{"compound": "hexagonal V9Zr", "space_group": "P-6m2, no. 187", "method": "PBEsol", "density of states within about 0.2 eV of the Fermi level [states/eV per atom]": 1.769}